Mg$_{4}$CdZnO$_{6}$ (P$\bar{3}$m1) by r2SCAN (remark: doubtful: it includes the strain energy of another functional's geometry) -> formation energy -2.5 eV/atom
Ba3HfZr2O9 (Cmmm) by LDA (remark: doubtful: it includes the strain energy of another functional's geometry) -> formation energy -3.7 eV/atom
NbSn2STe4Se, sheet by PBE -> formation energy -0.3 eV/atom
PdP$_{2}$ (C2/c) by PET-OMat-S (machine-learned potential) -> formation energy -0.5 eV/atom